formula	symmetry	system	theory	remark	result
Nb3Mo3CN5	No. 156	-	DFT-r2SCAN	-	DOS near EF (about ±0.4 eV) 0.437 states/eV per atom
Sr2MnTe2F2	No. 115	neutral Sr antisite on the Mn site, supercell size: 28 atoms	mBEEF	-	net μ_spin per cell 5 μB; maximum site-projected spin moment 4.363 μB
MgYPd2	P4/mmm	(110) surface, 9.5 Å film	DFT-r2SCAN	-	vacuum work function 3.57 eV
Ba2CaFeO6	No. 225	-	MACE-MPA-0 (machine-learned potential)	-	lowest ω_opt(Γ) (< 0 if imaginary) 83.69 cm⁻¹
HfZrMoIr(110) surface	No. 216	thickness t = 6.9 Å	DFT (LDA)	doubtful: it includes the strain energy of another functional's geometry	surface energy per unit area 2.80 J/m^2
Tl4ZrTe4	C2/m	neutral Te vacancy (next to 4 Tl and 2 Zr), 27-atom cell	DFT-r2SCAN	-	mean outward displacement of first-shell atoms from the defect site 0.375 angstrom; largest atomic shift in the host crystal 0.680 angstrom
Co2AgCu2Al5	Cm	-	DFT-PBEsol	-	DOS near EF (about ±0.2 eV) 0.398 states/eV per atom; shear modulus (VRH average) 67.52 GPa; Hill-averaged Young's modulus 174.0 GPa; VRH Poisson's ratio 0.288; polycrystalline longitudinal elastic wave velocity vl 6.185 km s⁻¹; transverse wave speed cT in a polycrystalline solid 3.373 km s⁻¹
andalusite (Al2SiO5)	-	Ni replacing Al (6-fold site), 1 of 8 replaced	TPSS	-	net μ_spin per cell 1 μB; maximum site-projected spin moment 0.818 μB
Pb7SnSe3Te5	No. 1	Na replacing Pb (site 2 of 7), 1 of 14 replaced	DFT-HSE06	doubtful: it includes the strain energy of another functional's geometry	energy of substitution -0.65 eV
W2MoSiC4	P3m1	(11-20) surface, 6.2 Å film	r2SCAN+SOC	doubtful: the cells may differ in a second way, such as a distortion that only some of them made, so their differences needn't come from the stated change	surface energy per unit area 1.56 J/m^2
CaGa3Al(100) surface	No. 107	thickness t = 10.8 Å	PET-OMat-S (machine-learned potential)	-	surface energy per unit area 0.61 J/m^2
BeSnPAs	No. 24	Ga replacing Sn, 1 of 8 replaced	DFT-r2SCAN	-	unit-cell edge length a 5.474 angstrom; length of lattice vector b 5.465 angstrom; unit-cell edge length c 11.07 angstrom; mean dopant–neighbour distance over the 4 closest atoms 2.429 angstrom; change in cell volume per atom -1.608 %
YHOS(010) surface	No. 11	thickness t = 7.7 Å	DFT-HSE06	-	surface energy per unit area 0.69 J/m^2
Mg5Zn	No. 155	neutral Mg vacancy defect (next to 10 Mg and 2 Zn), supercell size: 48 atoms	HSE03	doubtful	DOS near EF (about ±0.4 eV) 0.302 states/eV per atom
MoN	No. 156	Bi replacing Mo, 1 of 18 replaced	r2SCAN+SOC	doubtful: it includes the strain energy of another functional's geometry	energy of substitution 5.27 eV
SrCrF6	R-3m	(11-20) surface, 10.7 Å film	MS0	doubtful: it includes the strain energy of another functional's geometry	surface energy per unit area -0.04 J/m^2